According to r2SCAN, tetragonal Ru<sub>2</sub>WV (space group P4/mmm) has a wavelength of the dip in reflectivity of 420 nm and a reflectance at the dip minimum of 61 %.
At the r2SCAN level, rutile RuO<sub>2</sub> shows a wavelength of the dip in reflectivity of 490 nm and a reflectance at the dip minimum of 20 %.